tetragonal CsReF8 (space group P4/nmm, tetragonal), free carriers (electrons)
functional: HSE06 + spin-orbit coupling
remark: The electrons are so heavy that they may hop rather than move in bands, which the calculation assumes
S (300 K, doping 1e+18 cm⁻³): -801 μV K⁻¹
S (300 K, doping 1e+19 cm⁻³): -603 μV K⁻¹
S (300 K, doping 1e+20 cm⁻³): -404 μV K⁻¹
S (300 K, doping 1e+21 cm⁻³): -200 μV K⁻¹

antiperovskite Y3AlC, holes in the valence band
functional: HSE06 + spin-orbit coupling
S (300 K, doping 1e+18 cm⁻³): -32 μV K⁻¹
S (300 K, doping 1e+19 cm⁻³): -31 μV K⁻¹
S (300 K, doping 1e+20 cm⁻³): -8 μV K⁻¹
S (300 K, doping 1e+21 cm⁻³): 37 μV K⁻¹